Computed values

compound	system	theory	remark	optical effective mass of the holes [m_e]	unscreened plasma energy [eV]
3C-SiC (F-43m) containing 3.0×10²¹ cm⁻³ of substitutional Be_Si (6.25% of the Si sublattice)	neutral dopant in a -43m configuration, repeated periodically, cell clamped at the dopant-free r2SCAN lattice, SO coupling ignored	LAK on r2SCAN geometries	the same calculation in HSE06 missed its lab check; another form is close in energy, and other methods may prefer it; the band is ill-defined at some k-points; the mass is rough, as the band is strongly mixed	0.839	3.15
zinc-doped AlSb (F-43m) with a dopant concentration of 2.7×10²⁰ atoms/cm³ (1.56% of the aluminum replaced)	regular array of uncharged dopant atoms, r2SCAN+rVV10-optimized cell of the undoped host, spin-orbit effects omitted	TASK on r2SCAN geometries	the same calculation in HSE06 missed its lab check	0.409	0.950
heavily beryllium-doped silicon (Fd-3m, 3.12% of sites substituted, 1.5×10²¹ cm⁻³)	without spin-orbit coupling, periodic arrangement of neutral dopant atoms, undoped bulk r2SCAN cell dimensions	TASK on r2SCAN geometries	the same calculation in HSE06 missed its lab check	0.408	3.24
7.6×10²⁰ cm⁻³ B-doped SiC (polytype 3C, F-43m, Si-site dopant fraction 1.56%)	without spin-orbit coupling, periodic arrangement of neutral dopant atoms, undoped bulk r2SCAN cell dimensions	TASK on r2SCAN geometries	the same calculation in HSE06 missed its lab check	0.677	1.24
GaAlAs₂ (P-4m2) doped with carbon to 6.8×10²⁰ cm⁻³ (3.12% of the arsenic sites)	periodically doped ordered alloy, neutral impurities, r2SCAN cell parameters from before doping, excluding SOC	TASK on r2SCAN geometries	the same calculation in HSE06 missed its lab check	0.493	1.38